H₃PO₄-assisted Si-O hydrolysis step in aqueous etching of SiO₂ (modeled by the Si(OH)₃-OSi(OSiH₃)₃ cluster), 3 additional explicit water molecules, 1 M etchant, associative pathway, not the lowest path found / LC-ωPBE-D3(BJ)/SMD//B3LYP-D4 (remark: this method missed its lab check) / largest free energy barrier at 25 °C measured from the reactants or any preceding minimum 64.3 kJ mol⁻¹
tantalum in P4₂/mnm, Fe impurity / r2SCAN (remark: this method missed its lab check) / equilibrium Ea for interstitial diffusion, from the ground-state site 3.02 eV
cubic Sc2O3 in Ia-3, Zr on Sc's site, charge -1, on the Sc site with 6 O at 2.08 to 2.16 Å / r2SCAN / O Bader charge averaged over 3 atoms located 2.1 Å from the center of the defect -1.38 e / O Bader charge averaged over 2 atoms located 2.2 Å from the center of the defect -1.39 e / atoms-in-molecules (AIM) charge of one oxygen atom 2.4 Å from the defect's center -1.39 e / atoms-in-molecules (AIM) charge of one scandium atom 3.2 Å from the defect's center 2.06 e / Sc Bader charge averaged over 3 atoms located 3.3 Å from the center of the defect 2.06 e / mean Bader charge on the 3 Sc atoms in the lower-valued of 2 groups at 3.4 Å from the defect centre 1.94 e
3C-silicon carbide, nearest-neighbor V_{Si}–N_{C} pair, 3C polytype, charge -1, spin 1, about C3v symmetry, nucleus: C with 3 Si at 1.82 to 1.83 Å, with the most spin, mean of 3 alike / HSE06 / smallest-magnitude principal value of the ¹³C hyperfine tensor 44.0 MHz / A(¹³C) principal value (second largest in magnitude) 44.7 MHz / ¹³C hyperfine tensor eigenvalue with the largest absolute value 114 MHz / core-polarization correction to the ¹³C Fermi-contact hyperfine coupling -26.5 MHz
β-Ga2O3 in C2/m, K on Ga's site, on the Ga site with 6 O neighbours at a mean 2.00 Å, net spin 1 μB at charge +1 and 0 μB at charge 0 / HISS (remark: the same atoms are lower as another defect; such values missed their lab check) / Eem^vert (e⁻ capture, initial q = +1) 2.28 eV / vertical photoionization energy for electron emission from charge state 0 5.02 eV
surface reaction TiF₄* + SiI₃* → TiF₃* + SiFI₃* on the Si-terminated C49-TiSi₂(021) surface (axes a < c < b) / r2SCAN+rVV10//rev-vdW-DF2 (remark: the same calculation in rev-vdW-DF2 missed its lab check; the surface itself rearranges; an adsorbate has partly split; further bonds break past the saddle) / ΔE‡ from the separately adsorbed reactants 0.50 eV
gallium phosphide, point defect Ga_{P}, most stable configuration of each charge state / r2SCAN (remark: the spin is unsure; not checked against measurements) / acceptor ionization energy (0/−1) 0.59 eV / pressure coefficient of the energy separation from the VBM up to the (0/-1) level -2 meV/GPa / rate of change with pressure of EC − ET for the (0/-1) level -17 meV/GPa
reaction RhCl(CO)₂* + O* → RhCl(CO)* + CO₂* on Rh(111) precovered with 9.9 O per nm², supercell area of 1.01 nm² / harmonic transition-state theory on r2SCAN+rVV10//rev-vdW-DF2 (remark: the same calculation in rev-vdW-DF2 missed its lab check on clean surfaces' barriers; the layer rearranges into a higher form than its reference, and a lower one may exist; the search may have missed a lower arrangement of the layer; the barrier may be too low, as DFT didn't follow the whole path; DFT didn't follow the whole path; the slab's lower magnetic state isn't used; may be too fast, as any rise to the separated fragments isn't counted) / log10 of the forward rate constant in s⁻¹ at 200 °C, per site at unit coverages -2.1 / log10 of the forward rate constant in s⁻¹ at 300 °C, per site at unit coverages 0.5 / log10 of the forward rate constant in s⁻¹ at 400 °C, per site at unit coverages 2.4
ZnO(101̄0) (wurtzite, hydroxylated, terminal OH 3.0/nm², bridging OH 3.0/nm², H₂O 3.0/nm²), band of the Zn-O stretch of OH bonded to Zn (4 modes per cell), 1.3 nm² surface cell / r2SCAN+rVV10 / d_avg of the bonds involved in the stretching mode 1.931 Å / Cartesian interatomic force constant along the bond 8.4 eV/Å²
gallium on the aluminum site near the interface of a-Al₂O₃ on a-InGa₃Zn₂O₈, 1.8 Å from interface 1 in a-Al₂O₃, coordinated by 4 O / HISS (remark: one site in one model; shallow levels aren't counted) / stable charge state q for any EF in the a-InGa₃Zn₂O₈ gap 0.00 e
indium zinc oxide (amorphous, 2 In per 1 Zn), O atom (bonded to 3 In and 1 Zn; 3.41 Å from the defect) at interstitial H (charge -1; as a hydroxyl; nearest metals In at 2.4 Å, In at 2.6 Å, Zn at 2.7 Å, Zn at 2.7 Å and In at 2.8 Å) / r2SCAN (remark: such values missed their lab check; a learned potential made the glass; it may ionize in a larger cell; metals trap two of the electrons, and in HSE06 such forms are almost never as stable as charge +1) / ¹⁷O C_Q -1.52 MHz / asymmetry parameter of the nuclear quadrupole interaction 0.85
wurtzite Zn₀.₆₇Mg₀.₃₃O(0001) film sandwiched between Si-terminated NiSi₂(111) electrodes under short-circuit conditions, 8 cation planes thick, ordered alloy with zigzag chains of the rarer cation, fluorite-type NiSi2 strained to fit the film, abrupt single-domain model, at the interface that the polarization points toward / r2SCAN+rVV10 (remark: not checked against measurements; the film reconstructed here) / density of atomic contacts across the interface between film-side Mg and electrode-side Ni 1.2 per nm² / shortest contact distance between film Mg and electrode Ni atoms 2.94 Å / ⟨d⟩ of Mg(film)–Ni(electrode) contacts 2.94 Å
Br/Si(100)-(2×1) (two Br per dimer, one on each atom), one impact of a neutral 5 eV F atom, normal incidence, impact parameter 0.93 Å to Br (2.1 Å above the top) and 0.70 Å to Si (at the top), slab at 0 K, depths below the host's highest atom, negative above it / r2SCAN molecular dynamics (remark: one trajectory, not a mean) / potential energy change ΔV at 1.2 fs along the trajectory -0.46 eV / potential energy change ΔV at 9.6 fs along the trajectory -0.56 eV / potential energy change ΔV at 18 fs along the trajectory -0.71 eV / potential energy change ΔV at 26.4 fs along the trajectory 0.62 eV / potential energy change ΔV at 30.9 fs along the trajectory 2.39 eV / potential energy change ΔV at 38.3 fs along the trajectory 0.40 eV
gaseous Ru(CO)3(NMe3), name: tricarbonyl(trimethylamine)ruthenium / binary-encounter-Bethe (BEB) theory on G0W0 levels//ωB97X-D3(BJ) (remark: not checked against measurements) / total electron ionization cross section at 8 eV 0.216 Å² / total electron ionization cross section at 10 eV 1.31 Å² / total electron ionization cross section at 12 eV 2.54 Å² / total electron ionization cross section at 15 eV 4.49 Å² / total electron ionization cross section at 20 eV 9.97 Å² / total electron ionization cross section at 30 eV 18.3 Å²
O vacancy near the interface of orthorhombic Hf₀.₅Zr₀.₅O₂(100) on amorphous Al₂O₃, 5.9 Å into the orthorhombic Hf0.5Zr0.5O2 from interface 1, total charge +1, reaction: H in the O vacancy → the vacancy + H on a nearby anion / HISS (remark: one path at one site in one model; not checked against measurements) / forward energy barrier 3.04 eV / reverse energy barrier 0.10 eV / reaction energy (negative = exothermic) 2.94 eV
O₂ on the unpassivated, W-terminated (0001) surface of WC, coverage 1.14 per nm², reacted: split into 2 × O (on W), 1 O-O bond opened / rev-vdW-DF2 (remark: the same calculation in r2SCAN+rVV10 missed its lab check; other products may be lower) / reaction energy for chemisorption from the gas, with reaction at the surface (negative = exothermic) -9.61 eV
AlN (P63mc) with Bi on 2.78% of the N sites (1.3×10²¹ cm⁻³), periodic array of neutral dopants, at the undoped r2SCAN lattice, no spin-orbit coupling / LAK on r2SCAN geometries (remark: the same calculation in HSE06 missed its lab check; other states lie between the host-like edges) / calculated dopant-induced band-gap change ΔEg between host-derived band edges -0.002 eV
zinc-blende ZnS, nearest-neighbor Hᵢ–Al_{Zn} pair, charge 0, atom: Zn with 4 S at 2.34 to 2.38 Å, 2.3 Å from the defect / r2SCAN / net Bader charge on Zn in the ground state 0.97 e / Bader charge difference Δq of Zn (defective minus pristine crystal) 0.03 e
pristine Ru(0001) slab, band of the symmetric B-Cl stretch of Cl bonded to B and Ru (mixed with the Ru-B stretch of B bonded to two Cl and three Ru; one mode per cell) at the reacting site after the step BCl3 → BCl2* + Cl*, 1.0 nm² surface cell / r2SCAN+rVV10 (remark: not checked against measurements; the product may have lower forms) / IIR per cell (E ⊥ surface) 2.6 km/mol
MgF2(110), reaction Mg* + en(g) → Mg(en)* (en = ethylenediamine) at a top Mg atom (originally bonded to 5 F), 1.58 nm² cell / ωB97M-V//r2SCAN+rVV10 (remark: not checked against measurements) / energy change on ligand uptake -2.62 eV
a free-standing (001) film of 6 cation layers cut from monoclinic (P21/c) Hf0.5Zr0.5O2, Hf and Zr in alternate planes, 2×1 cell, bare, doped with 1 La for Hf and 1 F for O per 53 Å² cell, dopants in the outermost cation layer at the face with the lower vacuum level before doping / r2SCAN+rVV10 (remark: not checked against measurements) / d_min(La–F) 2.70 Å / mean bond-vector change far from the dopant atoms 0.00 Å
the reaction Hf(CH3)2(Cp)* → Hf(CH3)(Cp)* + CH3* on Hf/N-terminated HfN(100) / rev-vdW-DF2 (remark: this method puts whole depositions too far uphill) / energy change of the surface reaction, each species adsorbed on its own 0.25 eV
monoclinic zirconium dioxide in P2₁/c, point defect Ti_{Zr}, overall spin moment 1 μB when the defect charge is -1, 2 μB when it is -2 / DD-r2SCAN (remark: the host also self-traps holes; such values missed their lab check) / PL band width W(0 K) for hole capture by the -2 state 0.58 eV
alpha-aluminum oxide in R3̄c, nearest-neighbor Si_{Al}–C_{Al} pair, charge 0, atom: C with 3 O at 1.50 Å and 1 Al at 2.10 Å, part of the defect / PBEsol ΔSCF on r2SCAN geometries (remark: such values missed their lab check; less sure, as charge may have moved towards the hole) / C 1s XPS chemical shift vs. C on the Al site (q = +1) -3.88 eV
an O vacancy near the interface of amorphous La2O3 on amorphous HfO2, 1.3 Å into the amorphous HfO2 from interface 1, at a site bonded to 3 Hf + 1 La / HSE06 (remark: one site in one model; the glass itself may hold the carrier; the defect moves or rebonds away from this site; a lower structure may be missing; this method missed its lab check; includes rebonding) / ΔQ between the relaxed geometries of charge states +2 and 0 18.8 amu^½ Å
amorphous Si3N4 with 4.3 NH2 and 4.3 NH per nm², reaction NH2* + H2S → SH* + NH3 (surface group's replacement), 1.16 nm² cell / transition-state theory on HSE06-D3(BJ)//r2SCAN+rVV10 (remark: not checked against measurements; a higher saddle may lie on the way; its edge-sharing tetrahedra may be unusually reactive; one patch of a glass that a learned potential made) / log10 of the first-order rate constant in s⁻¹ for barrier crossing from the adsorbed state at 300 °C 2.5 / log10 of the first-order rate constant in s⁻¹ for barrier crossing from the adsorbed state at 400 °C 3.8
gaseous HfCl(OMe)2, name: chlorodimethoxohafnium / G0W0@ωB97X-D3(BJ)//ωB97X-D3(BJ) (remark: not checked against measurements) / ionisation energy of occupied level 7, counted from the highest, degenerate levels grouped 15.5 eV / ionisation energy of occupied level 8, counted from the highest, degenerate levels grouped 15.8 eV / ionisation energy of occupied level 9, counted from the highest, degenerate levels grouped 15.8 eV / ionisation energy of occupied level 10, counted from the highest, degenerate levels grouped 16.1 eV / ionisation energy of occupied level 11, counted from the highest, degenerate levels grouped 22.3 eV / ionisation energy of occupied level 12, counted from the highest, degenerate levels grouped 23.8 eV
amorphous HfO₂ surface at a coverage of 6.7 OH per nm², N atom (in C12H33HfN4; bonded to 2 C and Hf; one of 3 alike) of reacted Hf(NEtMe)4 (turned into C12H33HfN4 (with H from the slab, on O)), coverage 0.42 × 10¹⁴ cm⁻² / r2SCAN on r2SCAN+rVV10 geometries (remark: one small patch, and a learned potential made the glass; other products may be lower) / net Bader charge of the nitrogen atom in the ground state -1.29 e / Q_Bader of N (final state, incl. core-hole charge) -1.20 e / number of electrons gained by the adsorbate on core-hole formation from Bader analysis, which overestimates the charge transfer 0.10 / CLS_max − CLS_min for N 1s over like atoms (initial state) 0.19 eV
anatase titanium dioxide in I4₁/amd, point defect Co_{Ti}, net spin moment: 1 μB for charge 0, 2 μB for charge -1, metastable defect configuration for charge -1 / DD-r2SCAN (remark: the same atoms are lower as another defect; a lower electronic state was found) / acceptor ionization energy (0/−1) 1.56 eV / (0/−1) defect level below the bottom of the conduction band 2.41 eV
gallium zinc oxide (amorphous, 1 Ga per 2 Zn), Zn atom (bonded to 4 O; 3.50 Å from the defect) at interstitial H (charge -1; as H on metal; nearest metals Zn at 1.7 Å, Zn at 1.7 Å, Zn at 2.6 Å, Ga at 2.7 Å and Zn at 2.7 Å) / r2SCAN (remark: such values missed their lab check; a learned potential made the glass; usually not the lowest form at this charge) / electric quadrupole interaction constant C_Q(⁶⁷Zn) -36.9 MHz / asymmetry parameter of the nuclear quadrupole interaction 0.71
added Mo atom in a-GeS₂, q = +1 e, Fermi level in mid-gap, arithmetic mean over the global-minimum sites of the cells / r2SCAN (remark: not checked against measurements; a learned potential made the glass; the guest binds to a flaw of the glass in some cells) / solution energy relative to bulk Mo 0.08 eV / solution energy with a gas-phase Mo atom as reference -5.54 eV
TiN(001)/a-SiO₂/TiN(001) stack with 1.7 extra O atoms per nm², added O atom (bonded to 1 Si at 1.58 Å and 1 Ti at 1.84 Å with an angle of 134°; 1.8 Å into the amorphous SiO2 from the electrode's outer plane) at interstitial O (1.8 Å into the amorphous SiO2 from the electrode's outer plane) in a stack / PBEsol ΔSCF on r2SCAN geometries (remark: atoms' shifts narrowly missed their lab check; one small model of the interface; the oxide's binding energies are probably too high) / Fermi-level-referenced O 1s binding energy (calibrated with one measured line) 530.59 eV